DFT results

We ran PBEsol on r2SCAN+rVV10 geometries on a shorted capacitor of polar (Pca21) Hf0.5Zr0.5O2 (001) between Ta-ended TaN(111) electrodes (8 cation planes thick, ordered alloy, rock-salt TaN strained to fit the film, abrupt single-domain model, polarization counted from cubic fluorite, with 1/2 N added for each outermost cation at its top interface, polarized toward the top interface) (remark: not checked against measurements; an electrode reconstructed; the film became distorted at an interface; an electrode reconstructed in the reference capacitor; includes any change in the interface's reconstruction) and found that its uncorrected reaction energy for N uptake by the stoichiometric interface from N$_2$ at 0 K is -3.04 eV per N added.